DFT results

Within DFT (PBE), In6AlGaS8 (space group Amm2) is found to have a volume of 27.3 Å³/atom.

monoclinic Hg4SSe2Te (space group Cm) was studied in Stillinger-Weber (force field), where its volume equals 28.6 Å³/atom.